Within DFT-r2SCAN, La4RuAu3 (Pm) is found to have a CIELAB lightness of 77, an a* coordinate in CIELAB color space of 1, a b* of 4 and a chroma C* of 4.

Yb2ZnSe4 (Fd-3m) was studied in r2SCAN+rVV10, where its N(EF) including spin-orbit coupling equals 0.55 per eV per atom.

Within DFT-r2SCAN, NaCuSe3 (sodium copper selenide) (C2/c, monoclinic) is found to have a 450 nm reflectance of 23 %, a 550 nm reflectance of 33 %, a 633 nm reflectance of 36 % and a 650 nm reflectance of 37 %.

Cu2InSnS4 (copper indium tin sulfide) (I-42m, tetragonal) was studied in DFT-r2SCAN, where its real part of the relative permittivity at 633 nm equals 4.3 and its Im(ε) at 633 nm equals 3.5.

Tl2PbAt4 (Cmmm) was studied in r2SCAN+rVV10, where its electric field gradient Vzz at Tl equals -2.92 ×10²¹ V/m², its Tl-site field-gradient asymmetry parameter equals 0.40, its electric field gradient Vzz at Pb equals 0.50 ×10²¹ V/m² and its Pb-site field-gradient asymmetry parameter equals 0.47.

Within DFT-r2SCAN, the Sc-Zn-In compound ScZnIn2 (Ama2, orthorhombic) is found to have a formation energy of -0.30 eV atom⁻¹.

FeCr2TiO6 (iron chromium titanium oxide) (P1, triclinic) was studied in r2SCAN+U, where its distance to the convex hull equals 48 meV atom⁻¹ and its density ρ equals 4.98 g/cm3.

W6Fe7 (R-3m) was studied in DFT-r2SCAN, where its N(EF) including spin-orbit coupling equals 0.85 per eV per atom and its binding energy per atom relative to free atoms (SOC included) equals 5.85 eV atom⁻¹.

Rb2LiSbBr6 (Fm-3m, cubic) was studied in r2SCAN+rVV10, where its highest Br NQR frequency equals 91.5 MHz.

the Ni-Cu compound NiCu3 (I4/mmm, tetragonal) was studied in DFT-r2SCAN, where its real part of the relative permittivity at 633 nm equals -9.9 and its Im(ε) at 633 nm equals 18.

the Mg-Pt-Au compound Mg4PtAu (R-3m, rhombohedral) was studied in DFT-r2SCAN, where its real part of the relative permittivity at 633 nm equals -19 and its Im(ε) at 633 nm equals 14.

Within DFT-r2SCAN, Sc2RhPdAl4 (Amm2) is found to have a bare conduction-electron plasma energy Ep of 4.17 eV, a lowest unscreened intraband plasma energy over electric-field directions of 3.67 eV, a lowest plasmon energy of 15.56 eV, a negative of the ratio of the real to the imaginary part of the permittivity at 633 nm of 0.19, a fraction of incident sunlight absorbed by an opaque specimen of 42 % and a daylight transmittance of a 10 nm film of 30 %.

Within r2SCAN+rVV10, PON3F2 (P-1, triclinic) is found to have a per-atom electron population of the occupied F(2p) states of 5.5 and a F 2p-band center vs. VBM (occupied states) of -5.35 eV.

Ti6MnSe2 (titanium manganese selenide) (P-62m, hexagonal) was studied in DFT-r2SCAN, where its 450 nm reflectance equals 50 %, its 550 nm reflectance equals 55 %, its 633 nm reflectance equals 60 % and its 650 nm reflectance equals 60 %.

NiPtO2 (nickel platinum oxide) (R-3m, rhombohedral) was studied in r2SCAN+U, where its elastic constant C11 equals 259 GPa, its elastic constant C12 equals 126 GPa, its elastic constant C13 equals 136 GPa, its elastic constant C33 equals 622 GPa, its elastic constant C44 equals 73.1 GPa and its elastic constant C14 equals -5.3 GPa.

Within DFT-r2SCAN, Y3Pd4Si4 (yttrium palladium silicide) (Immm, orthorhombic) is found to have an electric field gradient Vzz at Pd of -4.84 ×10²¹ V/m², a Pd-site field-gradient asymmetry parameter of 0.14, an absolute value of eQV_zz/h at the palladium nucleus of 77.3 MHz and a highest Pd NQR frequency of 23.1 MHz.